Computed values

With r²SCAN+rVV10//rev-vdW-DF2, we obtain for solid In(OtBu)3(C2H7N) (C2H7N has SMILES CNC) (molecular crystal, space group P21/c, 4 formula units per primitive cell, hypothetical packing copied from the Ga analogue, an ordered model of a disordered crystal) (remark: the same calculation in rev-vdW-DF2 missed its lab check on differences between like compounds; the real compound may be bridged, and far less volatile) a ΔE<sub>sub</sub> (static, no vibrations) of 130.3 kJ/mol and an enthalpy of sublimation at 298 K, estimated as the static sublimation energy minus 2RT of 125.4 kJ/mol.
With PBE0-D4//rev-vdW-DF2, we obtain for solid Ru(C18H24) (C18H24 has SMILES CC(C)C(c1ccc[cH-]1)C([c-]1cccc1)C(C)C) (molecular crystal, space group P21, 2 formula units per primitive cell) (remark: the same calculation in rev-vdW-DF2 missed its lab check on differences between like compounds) a ΔE<sub>sub</sub> (static, no vibrations) of 105.2 kJ/mol, an enthalpy of sublimation at 298 K, estimated as the static sublimation energy minus 2RT of 100.2 kJ/mol and a D4 term of the sublimation energy excluding zero-point and thermal effects of 115.5 kJ/mol.
Calculations on solid Hf(C5Me5)(BH4)3 (molecular crystal, space group P-1, 2 formula units per primitive cell, hypothetical packing copied from the Zr analogue) with r²SCAN+rVV10//rev-vdW-DF2 (remark: the same calculation in rev-vdW-DF2 missed its lab check on differences between like compounds) yield a ΔE<sub>sub</sub> (static, no vibrations) of 102.8 kJ/mol and an enthalpy of sublimation at 298 K, estimated as the static sublimation energy minus 2RT of 97.8 kJ/mol.
With r²SCAN-D4//rev-vdW-DF2, we obtain for solid Ru(C5H4Me)2 (molecular crystal, space group P21/c, 4 formula units per primitive cell, hypothetical packing copied from the Fe analogue) (remark: the same calculation in rev-vdW-DF2 missed its lab check on differences between like compounds) a ΔE<sub>sub</sub> (static, no vibrations) of 85.3 kJ/mol, a molar sublimation enthalpy Δ_subH_m(298 K) of 80.3 kJ/mol and a D4 term of the sublimation energy excluding zero-point and thermal effects of 54.5 kJ/mol.
Calculations on the sublimation 1/2 Al2(C4H11N2)2(Me)4(s) → AlC6H17N2(g) (C4H11N2 has SMILES CC(C)(C)N[NH-]) (molecular crystal, space group Pca21, 4 formula units per primitive cell, hypothetical packing copied from the Ga analogue, an ordered model of a disordered crystal) with r²SCAN+rVV10//rev-vdW-DF2 (remark: the same calculation in rev-vdW-DF2 missed its lab check on differences between like compounds) yield a ΔE<sub>sub</sub> (static, no vibrations) of 162.8 kJ/mol and an enthalpy of sublimation at 298 K, estimated as the static sublimation energy minus 2RT of 157.8 kJ/mol.
Calculations on solid C3H9NOSi (SMILES CC(C)=NO[SiH3]) (molecular crystal, space group P21/c, 4 formula units per primitive cell) with rev-vdW-DF2 (remark: this method missed its lab check on differences between like compounds; this functional's sublimation energies depend on the pseudopotentials) yield a ΔE<sub>sub</sub> (static, no vibrations) of 66.4 kJ/mol, a molar sublimation enthalpy Δ_subH_m(298 K) of 60.8 kJ/mol, an E<sub>coh</sub> (relative to isolated molecules at the in-crystal geometry) of 69.0 kJ/mol and an energy of the gas-phase optimised molecule relative to the isolated molecule in its crystal conformation of -2.6 kJ/mol.
Calculations on solid Zr(C13H14)Br2 (C13H14 has SMILES CC(C)(c1ccc[cH-]1)c1ccc[cH-]1) (molecular crystal, space group P21/m, 2 formula units per primitive cell) with r²SCAN-D4//rev-vdW-DF2 (remark: the same calculation in rev-vdW-DF2 missed its lab check on differences between like compounds) yield a ΔE<sub>sub</sub> (static, no vibrations) of 107.0 kJ/mol, a molar sublimation enthalpy Δ_subH_m(298 K) of 103.0 kJ/mol and a D4 term of the sublimation energy excluding zero-point and thermal effects of 58.7 kJ/mol.
Calculations on solid Cu2(C8H18Si2)2(C2O4) (C8H18Si2 has SMILES C[Si](C)(C)C#C[Si](C)(C)C, C2O4 has SMILES O=C([O-])C(=O)[O-]) (molecular crystal, space group C2/c, 2 formula units per primitive cell) with PBE0-D4//rev-vdW-DF2 (remark: the same calculation in rev-vdW-DF2 missed its lab check on differences between like compounds) yield a ΔE<sub>sub</sub> (static, no vibrations) of 172.5 kJ/mol, an enthalpy of sublimation at 298 K, estimated as the static sublimation energy minus 2RT of 167.6 kJ/mol and a D4 term of the sublimation energy excluding zero-point and thermal effects of 202.1 kJ/mol.
Calculations on solid Al(C7H19Si2)2(C5H11Si) (C7H19Si2 has SMILES C[Si](C)(C)[CH-][Si](C)(C)C, C5H11Si has SMILES [CH-]=C[Si](C)(C)C) (molecular crystal, space group P-1, 2 formula units per primitive cell) with PBE0-D4//rev-vdW-DF2 (remark: the same calculation in rev-vdW-DF2 missed its lab check on differences between like compounds) yield a ΔE<sub>sub</sub> (static, no vibrations) of 116.6 kJ/mol, an enthalpy of sublimation at 298 K, estimated as the static sublimation energy minus 2RT of 111.7 kJ/mol and a D4 term of the sublimation energy excluding zero-point and thermal effects of 144.9 kJ/mol.
With r²SCAN+rVV10//rev-vdW-DF2, we obtain for the reaction Be(BH<sub>4</sub>)<sub>2</sub>(cr) = Be(BH<sub>4</sub>)<sub>2</sub>(g) (chain structure, space group I41cd, 8 formula units per primitive cell) (remark: the same calculation in rev-vdW-DF2 missed its lab check on differences between like compounds) a ΔE<sub>sub</sub> (static, no vibrations) of 81.1 kJ/mol and a molar sublimation enthalpy Δ_subH_m(298 K) of 74.8 kJ/mol.
With rev-vdW-DF2, we obtain for solid Ti(C5H10NO2)4 (C5H10NO2 has SMILES CCN(CC)C(=O)[O-]) (molecular crystal, space group P21/c, 4 formula units per primitive cell, an ordered model of a disordered crystal) (remark: this method missed its lab check on differences between like compounds; a free molecule wasn't fully relaxed; this functional's sublimation energies depend on the pseudopotentials) a ΔE<sub>sub</sub> (static, no vibrations) of 204.8 kJ/mol, an enthalpy of sublimation at 298 K, estimated as the static sublimation energy minus 2RT of 199.9 kJ/mol, an E<sub>coh</sub> (relative to isolated molecules at the in-crystal geometry) of 217.2 kJ/mol and an energy of the gas-phase optimised molecule relative to the isolated molecule in its crystal conformation of -12.3 kJ/mol.
Calculations on solid Gd(iPr-guan)3 (molecular crystal, space group P-1, 2 formula units per primitive cell) with rev-vdW-DF2 (remark: this method missed its lab check on differences between like compounds; this functional's sublimation energies depend on the pseudopotentials) yield a ΔE<sub>sub</sub> (static, no vibrations) of 151.1 kJ/mol, a molar sublimation enthalpy Δ_subH_m(298 K) of 147.7 kJ/mol, an E<sub>coh</sub> (relative to isolated molecules at the in-crystal geometry) of 160.9 kJ/mol and an energy of the gas-phase optimised molecule relative to the isolated molecule in its crystal conformation of -9.8 kJ/mol.
With PBE0-D4//rev-vdW-DF2, we obtain for the sublimation 1/2 Al2(NEt2)2(tBu)2H2(s) → AlC8H20N(g) (molecular crystal, space group P21/c, 2 formula units per primitive cell, hypothetical packing copied from the Ga analogue) (remark: the same calculation in rev-vdW-DF2 missed its lab check on differences between like compounds) a ΔE<sub>sub</sub> (static, no vibrations) of 172.7 kJ/mol and an enthalpy of sublimation at 298 K, estimated as the static sublimation energy minus 2RT of 167.8 kJ/mol.
Calculations on the sublimation Ga2(tBu)4(CH5N2)2(s) → Ga2(tBu)4(CH5N2)2(g) (CH5N2 has SMILES CN[NH-]) (molecular crystal, space group P21/c, 4 formula units per primitive cell) with r²SCAN+rVV10//rev-vdW-DF2 (remark: the same calculation in rev-vdW-DF2 missed its lab check on differences between like compounds) yield a ΔE<sub>sub</sub> (static, no vibrations) of 148.9 kJ/mol and an enthalpy of sublimation at 298 K, estimated as the static sublimation energy minus 2RT of 144.0 kJ/mol.
Calculations on solid C20H28N8Si (SMILES Cc1cc(C)n([Si](n2nc(C)cc2C)(n2nc(C)cc2C)n2nc(C)cc2C)n1) (molecular crystal, space group P-1, 4 formula units per primitive cell) with rev-vdW-DF2 (remark: this method missed its lab check on differences between like compounds; this functional's sublimation energies depend on the pseudopotentials) yield a ΔE<sub>sub</sub> (static, no vibrations) of 150.1 kJ/mol, an enthalpy of sublimation at 298 K, estimated as the static sublimation energy minus 2RT of 145.2 kJ/mol, an E<sub>coh</sub> (relative to isolated molecules at the in-crystal geometry) of 159.3 kJ/mol and an energy of the gas-phase optimised molecule relative to the isolated molecule in its crystal conformation of -9.2 kJ/mol.
With r²SCAN+rVV10//rev-vdW-DF2, we obtain for solid Ga(PMe3)ClH2 (molecular crystal, space group P21, 2 formula units per primitive cell) (remark: the same calculation in rev-vdW-DF2 missed its lab check on differences between like compounds) a ΔE<sub>sub</sub> (static, no vibrations) of 94.6 kJ/mol and a molar sublimation enthalpy Δ_subH_m(298 K) of 89.6 kJ/mol.
With rev-vdW-DF2, we obtain for solid Ga(MeCN)Cl3 (molecular crystal, space group P21/c) (remark: this method missed its lab check on differences between like compounds; this functional's sublimation energies depend on the pseudopotentials) a ΔE<sub>sub</sub> (static, no vibrations) of 112.0 kJ/mol, a molar sublimation enthalpy Δ_subH_m(298 K) of 107.3 kJ/mol, an E<sub>coh</sub> (relative to isolated molecules at the in-crystal geometry) of 120.2 kJ/mol and an energy of the gas-phase optimised molecule relative to the isolated molecule in its crystal conformation of -8.2 kJ/mol.
Calculations on solid Ta(acac)(OMe)4 (molecular crystal, space group Pbca, 8 formula units per primitive cell) with r²SCAN+rVV10//rev-vdW-DF2 (remark: the same calculation in rev-vdW-DF2 missed its lab check on differences between like compounds) yield a ΔE<sub>sub</sub> (static, no vibrations) of 138.4 kJ/mol and an enthalpy of sublimation at 298 K, estimated as the static sublimation energy minus 2RT of 133.4 kJ/mol.
With rev-vdW-DF2, we obtain for solid Sn(OCH2tBu)2 (molecules joined by long bonds, space group P1, 2 formula units per primitive cell) (remark: this method missed its lab check on differences between like compounds; the molecule's bonding changes as it leaves the crystal; this functional's sublimation energies depend on the pseudopotentials) a ΔE<sub>sub</sub> (static, no vibrations) of 171.1 kJ/mol, a molar sublimation enthalpy Δ_subH_m(298 K) of 167.1 kJ/mol, an E<sub>coh</sub> (relative to isolated molecules at the in-crystal geometry) of 229.9 kJ/mol and an energy of the gas-phase optimised molecule relative to the isolated molecule in its crystal conformation of -58.8 kJ/mol.
With r²SCAN+rVV10//rev-vdW-DF2, we obtain for solid Rh(C6H4F3)(PMe3)(C2H4) (C6H4F3 has SMILES FC(F)(F)[c-]1cccc1) (molecular crystal, space group Pbca, 8 formula units per primitive cell) (remark: the same calculation in rev-vdW-DF2 missed its lab check on differences between like compounds) a ΔE<sub>sub</sub> (static, no vibrations) of 114.9 kJ/mol and an enthalpy of sublimation at 298 K, estimated as the static sublimation energy minus 2RT of 110.0 kJ/mol.
Calculations on solid W(C13H28N3)(NtBu)2Cl (C13H28N3 has SMILES CC(C)N=C([N-]C(C)C)N(C(C)C)C(C)C) (molecular crystal, space group P-1, 2 formula units per primitive cell) with r²SCAN-D4//rev-vdW-DF2 (remark: the same calculation in rev-vdW-DF2 missed its lab check on differences between like compounds) yield a ΔE<sub>sub</sub> (static, no vibrations) of 121.7 kJ/mol, an enthalpy of sublimation at 298 K, estimated as the static sublimation energy minus 2RT of 116.7 kJ/mol and a D4 term of the sublimation energy excluding zero-point and thermal effects of 85.1 kJ/mol.
Calculations on solid Ga(C7H9N)Cl3 (C7H9N has SMILES Cc1cncc(C)c1) (molecular crystal, space group P-1, 2 formula units per primitive cell) with r²SCAN-D4//rev-vdW-DF2 (remark: the same calculation in rev-vdW-DF2 missed its lab check on differences between like compounds) yield a ΔE<sub>sub</sub> (static, no vibrations) of 118.6 kJ/mol, a molar sublimation enthalpy Δ_subH_m(298 K) of 111.7 kJ/mol and a D4 term of the sublimation energy excluding zero-point and thermal effects of 55.7 kJ/mol.
With r²SCAN-D4//rev-vdW-DF2, we obtain for solid Mo(C5H4tBu)2(Se2) (molecular crystal, space group P21/c, 4 formula units per primitive cell) (remark: the same calculation in rev-vdW-DF2 missed its lab check on differences between like compounds) a ΔE<sub>sub</sub> (static, no vibrations) of 131.6 kJ/mol, an enthalpy of sublimation at 298 K, estimated as the static sublimation energy minus 2RT of 126.7 kJ/mol and a D4 term of the sublimation energy excluding zero-point and thermal effects of 78.6 kJ/mol.
Calculations on solid Mo(C6H9)(C5H5)(CO)2 (C6H9 has SMILES C1=CCCC[CH-]1) (molecular crystal, space group P21/c, 4 formula units per primitive cell, hypothetical packing copied from the Cr analogue) with r²SCAN-D4//rev-vdW-DF2 (remark: the same calculation in rev-vdW-DF2 missed its lab check on differences between like compounds) yield a ΔE<sub>sub</sub> (static, no vibrations) of 98.3 kJ/mol, an enthalpy of sublimation at 298 K, estimated as the static sublimation energy minus 2RT of 93.4 kJ/mol and a D4 term of the sublimation energy excluding zero-point and thermal effects of 59.8 kJ/mol.